r2SCAN run on Al8Sc3Zr (R3m), (01-12)-oriented surface, 2 Sc termination above 2 Al and, on the other side, 6 Al termination above ScZr finished: surface energy averaged over both terminations = 1.46 J/m², average isotropic surface stress (positive = tensile) = 1.5 N/m